With DFT (PBEsol), we obtain for the point defect Ga_As (q = 0) (site 4 of 6) in Ga5In2As6Sb in R3m, #160 (periodic cell with 42 atoms) (remark: doubtful: it relaxed to a cell whose proportions differ from the given one's by over 8%) a theoretical energy of the lowest unoccupied state relative to the highest occupied state of 0.000 eV.
With r²SCAN0, we obtain for the point defect Re_Si in tetragonal SiS2 (1 in every 8 substituted) a theoretical energy of the lowest unoccupied state relative to the highest occupied state of 2.661 eV, a total magnetic moment per cell of 1 μ_B and a maximum spin magnetic moment on a single atom of 0.756 μ_B.
Calculations on the point defect Si_Ge (q = 0) (site 5 of 5) in ordered Si0.5Ge0.3125Sn0.1875 in P3m1, #156 (periodic cell with 64 atoms) with HISS yield a theoretical energy of the lowest unoccupied state relative to the highest occupied state of 0.174 eV.
With DFT (r2SCAN), we obtain for a neutral Ni vacancy in LaScNiS3 in P21/m (24-atom cell) a theoretical energy of the lowest unoccupied state relative to the highest occupied state of 0.000 eV.
Calculations on Bi substituting for Zr in ZrPdSi in Pnma (1 in 8) with hybrid DFT (HSE06) yield a theoretical energy of the lowest unoccupied state relative to the highest occupied state of 0.000 eV.
With DD-PBE0, we obtain for the point defect W_Sn in stannite SnZnAg2S4 (1 in every 4 substituted) (remark: doubtful: the moment doesn't fit the electron count, so bands are partly filled on this k-mesh) a theoretical energy of the lowest unoccupied state relative to the highest occupied state of 0.000 eV, a total magnetic moment per cell of 1.75 μ_B and a maximum spin magnetic moment on a single atom of 0.998 μ_B.
With hybrid DFT (HSE06), we obtain for the point defect V_P (q = 0) (site 1 of 8) in ordered Ga0.875Al0.125P in R3m, #160 (periodic cell with 48 atoms) a theoretical energy of the lowest unoccupied state relative to the highest occupied state of 0.000 eV.
Calculations on C substituting for O (3-fold site) in orthorhombic CaZrO3 in Pnma (1 in 24) with DFT (r2SCAN) yield a theoretical energy of the lowest unoccupied state relative to the highest occupied state of 0.925 eV.
Calculations on the point defect In_Pb (site 2 of 4) in ordered PbS0.125Te0.875 in P-1, #2 (1 in every 16 substituted) with hybrid DFT (HSE06) yield a theoretical energy of the lowest unoccupied state relative to the highest occupied state of 0.000 eV.
With DFT (LDA), we obtain for the point defect Se_As (site 3 of 4) in Al2InAs2Sb in P3m1, #156 (1 in every 12 substituted) a theoretical energy of the lowest unoccupied state relative to the highest occupied state of 0.000 eV.
With vdW-DF-C09, we obtain for In substituting for Sn (next to 3 S and 3 Te) in Pb3Sn2S2Te3 in Cm (1 in 6) a theoretical energy of the lowest unoccupied state relative to the highest occupied state of 0.000 eV.
With AM05, we obtain for the point defect Sb_As (q = 0) (site 4 of 4) in Ga6PAs4Sb in Pm, #6 (periodic cell with 24 atoms) a theoretical energy of the lowest unoccupied state relative to the highest occupied state of 0.000 eV.
With HISS, we obtain for the point defect V_O (q = 0) (site 1 of 3) in Cr2GaKO8 in C2/m, #12 (periodic cell with 36 atoms) a theoretical energy of the lowest unoccupied state relative to the highest occupied state of 2.838 eV and a total magnetic moment per cell of 2 μ_B.
Calculations on the point defect P_O (site 2 of 2) in AlSc3O6 in R-3, #148 (1 in every 24 substituted) with DD-r²SCANH yield a theoretical energy of the lowest unoccupied state relative to the highest occupied state of 2.718 eV, a total magnetic moment per cell of 1 μ_B and a maximum spin magnetic moment on a single atom of 0.474 μ_B.
With vdW-DF2, we obtain for the point defect Ti_Zn in stannite-type ZnCu2GeTe4 (1 in every 4 substituted) a theoretical energy of the lowest unoccupied state relative to the highest occupied state of 0.000 eV.
With DFT (r2SCAN), we obtain for RuLaSbO6 in P312, #149 a theoretical energy of the lowest unoccupied state relative to the highest occupied state of 0.126 eV.